α-BiLi | r2SCAN | density of states N(E) averaged over approximately EF ± 0.4 eV: 0.290 states/eV per atom
GeReTi (P31m, #157), neutral Ge-site vacancy (V_Ge) (6-fold site), simulation box of 27 atoms | PBEsol | density of states N(E) averaged over approximately EF ± 0.4 eV: 0.591 states/eV per atom